Simulation summary

Formula	Symmetry	System	Theory	Remark	Density of states within about 0.4 eV of the Fermi level [states/eV per atom]
CrB-type scandium monosilicide	-	-	GGA-PBEsol	-	0.526
LaPt3Sn	P2	tin-site aluminum, substitution level 1/6	r2SCAN meta-GGA	-	0.404
As4CaLi2Zr	P4mm	neutral zirconium monovacancy, cell size N_atoms = 32	optB88-vdW	-	0.436
AlRu2Ta3	P4/mmm	neutral ruthenium monovacancy, cell size N_atoms = 24	GGA-PBEsol	-	0.746
Ba2Sr7	P-3m1	neutral interstitial barium, cell size N_atoms = 36	r2SCAN meta-GGA	-	1.379
GaLa2Rh4Sn3	C222	tin-site lead (4-fold site), substitution level 1/9	GGA-PBEsol	-	0.687
Co6P4Ti	P-6m2	-	r2SCAN meta-GGA	-	0.758
Cd3Pd	P63/mmc	-	N12	-	0.369
Ta4W3Ir	Pmmm	-	optB88-vdW	-	0.539
Ba2CuGa7	Cmm2	-	HSE06 hybrid DFT	doubtful	0.295
HfRh2Zn	P4/mmm	neutral carbon interstitial defect, cell size N_atoms = 32	HSE06 hybrid DFT	-	0.222
NbSi8W3	P4/mmm	silicon-site arsenic (site 4 of 4), substitution level 1/32	r2SCAN+SOC	-	0.182